DFT results

Crystal, Space group, Case, Method, Remark, Result
Sc-substituted wurtzite GaN (50% cation-site substitution), -, "(0001) growth plane, +1% biaxial strain, disorder represented by a single quasi-random Ga24Sc24N48 supercell", PBEsol, the same calculation in r2SCAN+rVV10 missed its lab check, high-frequency dielectric constant perpendicular to the c axis 6.46; high-frequency dielectric constant parallel to the c axis 6.81
non-crystalline Al2O3 with 7.2 surface OH groups per square nanometer, -, "reaction O-H* + MoF6 → O-MoF5* + HF at a full inhibitor layer of bis(dimethylamino)dimethylsilane (bound by SiMe2(NMe2)2 + H* → SiC4H12N* + C2H7N; 1.8 per nm²), supercell area of 1.11 nm²", r2SCAN+rVV10, not checked against measurements; one patch of a glass that a learned potential made; the slab has a lower form; the top may be a constrained point on the way into the layer, "ETS relative to the separated reactants -0.20 eV; change in transition-state energy due to the inhibitor (inhibited − uninhibited, most favorable site on each) 1.05 eV"
low-density non-crystalline InGaZnO4 (mass density 5.24 g/cm³), -, "O atom (bonded to 2 In, 1 Ga and 1 Zn at 1.86 to 2.53 Å), defect-free quenched configuration #3", r2SCAN, such values missed their lab check; a learned potential made the glass, C_Q(¹⁷O) -3.69 MHz; ηQ 0.65
free-standing (0001) film of 4 cation layers cut from layered hexagonal (P63/mmc) GaN, -, "bare slab, Miller indices for a 3.3 × 3.3 × 4.7 Å cell", LDA on r2SCAN+rVV10 geometries, not checked against measurements, specific surface energy (mean of both faces) 0.53 J m⁻²; relative energy (bulk P63mc wurtzite taken as zero) 643.4 meV per cation; energy of the crystal that it was cut from relative to the bulk wurtzite (P63mc) phase 486.9 meV per cation; magnitude of the vacuum-level step across the film 0.03 eV
short-circuited TaN(111)/wz-Al0.75Sc0.25N(0001)/TaN(111) heterostructure with each electrode terminated by its N plane, -, "monodomain layer 8 cation planes thick, lower-fraction cation ordered into zigzag chains, abrupt junctions, B1-phase TaN strained to be commensurate with the layer, plane index rising toward the interface P points to", r2SCAN+rVV10, not checked against measurements; an electrode reconstructed, out-of-plane polar cation–anion displacement δz in cation plane 1 0.53 angstrom; out-of-plane polar cation–anion displacement δz in cation plane 2 0.56 angstrom; out-of-plane polar cation–anion displacement δz in cation plane 3 0.57 angstrom; out-of-plane polar cation–anion displacement δz in cation plane 4 0.56 angstrom; out-of-plane polar cation–anion displacement δz in cation plane 5 0.56 angstrom; out-of-plane polar cation–anion displacement δz in cation plane 6 0.56 angstrom
H-saturated 4H-SiC(000-1) with single-bilayer steps, -, "reaction CH4(g) + H* → CH3* + H2(g) (exchange with a surface group; the two bonds swap partners) at a surface Si atom at a step's edge, surface supercell of 2.62 nm²", r2SCAN+rVV10, not checked against measurements, "E_ads before reaction (negative = bound) -0.14 eV; energy of the separated products relative to the separated reactants 0.37 eV; reaction energy from separated reactants to adsorbed products, before desorption 0.34 eV; E_des (product) 0.04 eV"
gaseous GaOBr⁺, -, "doublet, cation of: bromooxogallium", ωB97X-D3(BJ), -, Ga-O internuclear distance 1.757 angstrom; Ga-Br internuclear distance 2.149 angstrom; ∠Br–Ga–O 180 degrees
CH3Cl on the (111) surface of rhodium, -, -, r2SCAN+rVV10//rev-vdW-DF2, the same calculation in rev-vdW-DF2 missed its lab check; the slab's lower magnetic state isn't used, "binding energy to the surface (negative if bound) -0.76 eV; energy of formation from CH4(g), HCl(g) and H2(g) 0.18 eV"
BBr2 + SiBrCl3 abstraction channel of the gas-phase BBr3 + SiCl3 reaction, -, -, ωB97M-V//ωB97X-D3(BJ), this method missed its lab check on activation energies, enthalpy of the doublet transition state relative to the separated reactants at 298 K 45.7 kJ/mol
Si3N4 on (111)-oriented Si, -, N atom (bonded to 1 H at 1.02 Å and 2 Si at 1.70 to 1.73 Å; 0.9 Å into the amorphous Si3N4 from the interface) in a stack, HSE06 ΔSCF, atoms' shifts narrowly missed their lab check; one small model of the interface, N 1s binding energy shift relative to the average inside the amorphous Si3N4 -0.44 eV
NiSi, Pnma, "free-standing (001) slab, 0.84 nm thick,, 12 atomic layers thick, terminated on each side by Si 0.59 Å above the next Ni plane before relaxation, ordered top-side Cl adsorption at 5.9×10¹⁴ atoms/cm², [100] transport at 300 K", r2SCAN, not checked against measurements; for the clean film: a slightly lower magnetic state may exist, ballistic conductance normalized to the clean-film value in the same crystallographic direction 0.822
Al3Hf, I4/mmm, "vacancy on the Al sublattice, Al3Ti-type structure", r2SCAN, not checked against measurements, activation volume of migration along the c axis 4.2 Å³; harmonic TST attempt frequency (Vineyard) for hops along c 8.2 THz; unstable-mode frequency (magnitude) at the saddle point for diffusion along [001] 4.3 THz
Sc_Al–V_N pair at the 180° (21-30) DW in wurtzite-phase AlN, -, "IDB* inversion domain boundary, kinks every 2½ unit cells, wall step by motion of these kinks, defect charge +1, positions (0.333, 0.667, 0) and (0.333, 0.667, -0.5) in units of the nonpolar parent's lattice vectors, 1 defect per 82 Å² of wall", r2SCAN+rVV10, -, distance from Sc to its nearest bonded neighbor at the lowest-energy domain-wall site 2.02 angstrom; Bader charge of Sc at its most stable site at the domain wall 1.87 e; shortest bond length of Sc in the energetically favored domain 2.01 angstrom; Bader charge on Sc in the energetically favored domain 1.80 e
fluorite-type PtGa2, Fm-3m, geometry optimized at the r²SCAN level, r2SCAN + Boltzmann transport with a constant mean free path, this method missed its lab check, ordinary low-field Hall coefficient RH at 295 K (negative for electrons) 0.527 ×10⁻¹⁰ m³/C
clean Ru(0001), -, "Si atom (in Cl3Si; bonded to 3 Cl, and to 2 Ru of the surface) of reacted SiCl4 (split into Cl3Si (on Ru) and Cl (on Ru)), adsorption density 0.99 nm⁻²", PBEsol ΔSCF on r2SCAN+rVV10 geometries, not checked against measurements; other products may be lower, shift in Si 2p3/2 core ionisation energy (binding energy plus adsorbate-free surface work function) relative to silicon attached to 4 Cl in SiCl4 gas -3.47 eV
α-cristobalite SiO2 (101) with silanol number αOH = 4.9 nm⁻² (single silanols), -, "Cl atom (in Cl2H2MoO2; bonded to Mo; accepting 2 H bonds from O) of the adsorbed product of the step O-MoCl3(OH)* + H2O → O-MoCl2(OH)2* + HCl (earlier: MoCl5 binds at O-H and loses Cl as HCl, then H2O replaces the grafted group's Cl with OH, releasing HCl), adsorption density 0.61 nm⁻²", r2SCAN ΔSCF on r2SCAN+rVV10 geometries, not checked against measurements; the product may have lower forms, Cl 2p3/2 binding energy minus that of Cl bonded to H in gaseous HCl -2.79 eV; initial-state term of ΔEB(Cl 2p3/2) relative to Cl attached to H in HCl gas -0.49 eV; screening contribution to the Cl 2p3/2 binding energy shift with respect to Cl bound to H in gaseous HCl -2.30 eV